{"formula": "Cs4CdGe2O7", "sg": "P-1", "xc": "r2SCAN", "hole effective mass at 8° from [011] [m_e]": 3.5, "m* of holes at 8° from the normal to (100) [m_e]": 20}
{"formula": "monoclinic BrCl2Li6N", "sg": "C2/m", "xc": "r2SCAN", "hole mass 3° off the a-axis [m_e]": 2.4, "valence-band hole effective mass at an angle of 3° to the reciprocal axis c* [m_e]": 20, "b-axis hole effective mass [m_e]": 38}
{"formula": "trigonal CsF6NiRh", "sg": "P312", "xc": "r2SCAN+U", "hole mass parallel to the c-axis [m_e]": 47}
{"formula": "monoclinic As2FeLiO7", "sg": "C2", "xc": "r2SCAN+U", "hole effective mass at 23° from [101] [m_e]": 1.8, "b-axis hole effective mass [m_e]": 6.9, "hole effective mass at 3° from [10−1] [m_e]": 21}
{"formula": "KBa2Al2F11", "sg": "I4/mmm", "xc": "r2SCAN", "basal-plane hole effective mass [m_e]": 8.8}
{"formula": "orthorhombic Al10O19Si2", "sg": "Cmc21", "xc": "r2SCAN", "hole mass parallel to the c-axis [m_e]": 4.3, "effective mass of holes in the a direction [m_e]": 8.3}
{"formula": "Cs2LaTbS4", "sg": "P2/m", "xc": "r2SCAN+rVV10", "hole mass 5° off the a-axis [m_e]": 0.84, "b-axis hole effective mass [m_e]": 1.1, "valence-band hole effective mass at an angle of 5° to the reciprocal axis c* [m_e]": 3.6}
{"formula": "monoclinic CaF5Mn", "sg": "C2/c", "xc": "r2SCAN+U", "hole mass parallel to the c-axis [m_e]": 1.9, "b-axis hole effective mass [m_e]": 4.7}
{"formula": "β-BaO7Si2V", "xc": "r2SCAN+U", "basal-plane hole effective mass [m_e]": 8.5}
{"formula": "BaSrH2Se", "sg": "Cmcm", "xc": "r2SCAN", "hole mass parallel to the c-axis [m_e]": 0.34, "effective mass of holes in the a direction [m_e]": 0.92, "b-axis hole effective mass [m_e]": 13}
{"formula": "monoclinic Cs2WO4 (cesium tungstate)", "sg": "C2/m", "xc": "r2SCAN", "m* of holes at 7° from the normal to (100) [m_e]": 10, "hole effective mass at 7° from the c axis [m_e]": 19, "b-axis hole effective mass [m_e]": 30}
{"formula": "triclinic MnS6Sb2Tl3", "sg": "P-1", "xc": "r2SCAN", "hole effective mass at 17° from [11−1] [m_e]": 0.46, "hole effective mass at 15° from [101] [m_e]": 0.92, "hole effective mass at 25° from [011] [m_e]": 2.9}
{"formula": "C9H3BCl4F2N2", "sg": "P-1", "xc": "r2SCAN+rVV10", "hole effective mass at 21° from [1−10] [m_e]": 1.6, "hole effective mass at 27° from [01−1] [m_e]": 6.2, "hole effective mass at 5° from [101] [m_e]": 11}
{"formula": "Ca2In2O5", "sg": "Ima2", "xc": "r2SCAN", "hole mass parallel to the c-axis [m_e]": 0.42, "b-axis hole effective mass [m_e]": 1.0}
{"formula": "CeBr2Cl6", "sg": "C2/c", "xc": "r2SCAN+rVV10", "hole mass parallel to the c-axis [m_e]": 1.5, "hole effective mass perpendicular to the bc plane [m_e]": 40, "b-axis hole effective mass [m_e]": 48}
{"formula": "monoclinic K2NaPaSe4", "sg": "P2/m", "xc": "r2SCAN+rVV10", "valence-band hole effective mass at an angle of 6° to the reciprocal axis c* [m_e]": 1.8, "b-axis hole effective mass [m_e]": 2.1, "hole mass 6° off the a-axis [m_e]": 4.9}
{"formula": "monoclinic Cl4F2K2Pb", "sg": "C2/m", "xc": "r2SCAN+rVV10", "b-axis hole effective mass [m_e]": 0.67, "hole effective mass at 4° from the c axis [m_e]": 2.7, "m* of holes at 4° from the normal to (100) [m_e]": 17}
{"formula": "KLuCr2O8", "sg": "P-3m1", "xc": "r2SCAN", "basal-plane hole effective mass [m_e]": 3.4, "hole mass parallel to the c-axis [m_e]": 30}
{"formula": "ZnVF6", "sg": "P-1", "xc": "r2SCAN+U", "hole effective mass at 10° from [1−10] [m_e]": 7.9, "hole effective mass at 25° from [11−1] [m_e]": 38, "hole effective mass at 10° from [101] [m_e]": 49}
{"formula": "trigonal Br6KLiMn", "sg": "P312", "xc": "r2SCAN+U+rVV10", "basal-plane hole effective mass [m_e]": 3.6, "hole mass parallel to the c-axis [m_e]": 8.9}
{"formula": "monoclinic NdRb3S6Y2", "sg": "C2/m", "xc": "r2SCAN+rVV10", "b-axis hole effective mass [m_e]": 0.66, "effective mass of holes in the a direction [m_e]": 0.66, "hole effective mass perpendicular to the ab plane [m_e]": 4.2}
{"formula": "hexagonal Al6CaMg2O12", "sg": "P-6", "xc": "r2SCAN", "basal-plane hole effective mass [m_e]": 9.5, "hole mass parallel to the c-axis [m_e]": 4.8}
{"formula": "InAlF6", "sg": "C2/m", "xc": "r2SCAN+rVV10", "b-axis hole effective mass [m_e]": 3.0, "valence-band hole effective mass at an angle of 14° to the reciprocal axis c* [m_e]": 5.5, "hole mass 14° off the a-axis [m_e]": 12}
{"formula": "tetragonal N2RaZr", "sg": "P4/nmm", "xc": "r2SCAN", "basal-plane hole effective mass [m_e]": 0.64, "hole mass parallel to the c-axis [m_e]": 1.8}
{"formula": "monoclinic C5H5CuIN3O", "sg": "C2/c", "xc": "r2SCAN+rVV10", "b-axis hole effective mass [m_e]": 0.44, "hole mass parallel to the c-axis [m_e]": 20}
{"formula": "monoclinic AgF2O2P", "sg": "C2/c", "xc": "r2SCAN", "m* of holes at 5° from the normal to (100) [m_e]": 1.8, "hole effective mass at 5° from the c axis [m_e]": 46}
{"formula": "triclinic C12H12F3NO3S", "sg": "P1", "xc": "r2SCAN+rVV10", "effective mass of holes in the a direction [m_e]": 1.6, "valence-band hole effective mass at an angle of 2° to the reciprocal axis c* [m_e]": 19}
{"formula": "monoclinic Ba2Cu2HfS5", "sg": "C2/m", "xc": "r2SCAN", "b-axis hole effective mass [m_e]": 0.42, "hole effective mass at 11° from [10−1] [m_e]": 1.2, "hole effective mass at 13° from [101] [m_e]": 1.7}
{"formula": "tetragonal CrF6MgTl2", "sg": "I4/mmm", "xc": "r2SCAN+U", "basal-plane hole effective mass [m_e]": 6.7}
{"formula": "monoclinic Br2I4K2V", "sg": "C2/m", "xc": "r2SCAN+U+rVV10", "b-axis hole effective mass [m_e]": 0.59, "hole mass parallel to the c-axis [m_e]": 0.73, "hole effective mass perpendicular to the bc plane [m_e]": 7.2}
{"formula": "triclinic C10H8CdClN3S", "sg": "P-1", "xc": "r2SCAN+rVV10", "hole mass 20° off the a-axis [m_e]": 4.7, "hole effective mass at 10° from [101] [m_e]": 8.8, "hole effective mass mh* at 5° from the b* axis [m_e]": 31}
{"formula": "monoclinic B4CuEr2O10", "sg": "P21/c", "xc": "r2SCAN", "hole mass 2° off the a-axis [m_e]": 27, "b-axis hole effective mass [m_e]": 33}